HSE06 hybrid DFT run on InKP (No. 12), Li_i^{0} center, simulation box of 36 atoms finished: theoretical widest DOS gap near the Fermi level E_F = 0.963 eV, theoretical electronic gap between occupied and empty levels = 0.000 eV